First-principles data

| formula | symmetry | system | functional | result |
|---|---|---|---|---|
| Nb1.5Cr0.5AlC | P63/mmc, hexagonal | randomly mixed alloy | r2SCAN | E_mix 47.0 meV/atom; interaction parameter Ω 0.501 eV per shared site; D_calc 6.08 g/cm^3; deviation from Vegard's law, (V − V_Vegard)/V_Vegard 2.0 % |
| Ir1.476Rh0.524P | Fm-3m | random alloy | r2SCAN | E_mix -2.1 meV/atom; interaction parameter Ω -0.016 eV per shared site; D_calc 14.42 g/cm^3; deviation from Vegard's law, (V − V_Vegard)/V_Vegard 0.0 % |
| In0.117Ga0.883N | P63mc, hexagonal | randomly mixed alloy | r2SCAN | E_mix 19.8 meV/atom; interaction parameter Ω 0.383 eV per shared site; D_calc 6.26 g/cm^3; deviation from Vegard's law, (V − V_Vegard)/V_Vegard -0.1 % |
| Y2Mo0.75Ti1.25O7 | I41/a, tetragonal | randomly mixed alloy | r2SCAN+U | E_mix 5.3 meV/atom; interaction parameter Ω 0.126 eV per shared site; total spin moment per atom 0.14 μ_B/atom; D_calc 5.31 g/cm^3; deviation from Vegard's law, (V − V_Vegard)/V_Vegard 0.1 % |
| Mo0.75Ta0.25Se2 | P63/mmc, hexagonal | randomly mixed alloy | r2SCAN+rVV10 | E_mix 6.4 meV/atom; interaction parameter Ω 0.102 eV per shared site; D_calc 7.28 g/cm^3; deviation from Vegard's law, (V − V_Vegard)/V_Vegard -0.8 % |
| SrMo0.75Ru0.25O3 | P4/mmm | random alloy | r2SCAN+U | E_mix -28.6 meV/atom; interaction parameter Ω -0.762 eV per shared site; total spin moment per atom 0.00 μ_B/atom; D_calc 6.11 g/cm^3; deviation from Vegard's law, (V − V_Vegard)/V_Vegard -0.5 % |
| Sc0.208Lu1.792O3 | Ia-3 | random alloy | r2SCAN | E_mix 5.7 meV/atom; interaction parameter Ω 0.152 eV per shared site; D_calc 9.00 g/cm^3; deviation from Vegard's law, (V − V_Vegard)/V_Vegard 0.0 % |
| Ge0.633Cr0.367Te | R3m, rhombohedral | randomly mixed alloy | r2SCAN+rVV10 | E_mix 34.1 meV/atom; interaction parameter Ω 0.294 eV per shared site; total spin moment per atom 0.73 μ_B/atom; D_calc 6.41 g/cm^3; deviation from Vegard's law, (V − V_Vegard)/V_Vegard -2.8 % |
| Pb0.891Mg0.109S | Fm-3m, cubic | randomly mixed alloy | r2SCAN+rVV10 | E_mix 25.3 meV/atom; interaction parameter Ω 0.521 eV per shared site; D_calc 7.17 g/cm^3; deviation from Vegard's law, (V − V_Vegard)/V_Vegard 1.0 % |
| Al0.867Mn0.133As | F-43m, cubic | randomly mixed alloy | r2SCAN | E_mix 22.6 meV/atom; interaction parameter Ω 0.391 eV per shared site; total spin moment per atom 0.27 μ_B/atom; D_calc 3.82 g/cm^3; deviation from Vegard's law, (V − V_Vegard)/V_Vegard 0.1 % |
| SrV0.75Nb0.25O3 | Pm-3m, cubic | randomly mixed alloy | r2SCAN+U | E_mix -64.2 meV/atom; interaction parameter Ω -1.712 eV per shared site; total spin moment per atom 0.20 μ_B/atom; D_calc 5.47 g/cm^3; deviation from Vegard's law, (V − V_Vegard)/V_Vegard 1.5 % |
| Hf3.75Sc1.25Ge4 | Pnma | random alloy | r2SCAN | E_mix 13.8 meV/atom; interaction parameter Ω 0.132 eV per shared site; total spin moment per atom 0.00 μ_B/atom; D_calc 9.95 g/cm^3; deviation from Vegard's law, (V − V_Vegard)/V_Vegard -0.3 % |
| Nb3Te0.75Sn0.25 | Pm-3n, cubic | randomly mixed alloy | r2SCAN | E_mix -29.1 meV/atom; interaction parameter Ω -0.622 eV per shared site; total spin moment per atom 0.00 μ_B/atom; D_calc 9.15 g/cm^3; deviation from Vegard's law, (V − V_Vegard)/V_Vegard -0.2 % |
| Cu0.75Ag2.25AsS4 | Pmn21 | random alloy | r2SCAN | E_mix 12.2 meV/atom; interaction parameter Ω 0.174 eV per shared site; D_calc 4.81 g/cm^3; deviation from Vegard's law, (V − V_Vegard)/V_Vegard -0.4 % |
| Cd0.75Zn0.25GeP2 | I-42d, tetragonal | randomly mixed alloy | r2SCAN | E_mix 8.8 meV/atom; interaction parameter Ω 0.188 eV per shared site; D_calc 4.48 g/cm^3; deviation from Vegard's law, (V − V_Vegard)/V_Vegard 0.0 % |
| Hf0.75Mn0.25B2 | P6/mmm, hexagonal | randomly mixed alloy | r2SCAN | E_mix 64.9 meV/atom; interaction parameter Ω 1.039 eV per shared site; D_calc 9.75 g/cm^3; deviation from Vegard's law, (V − V_Vegard)/V_Vegard 2.6 % |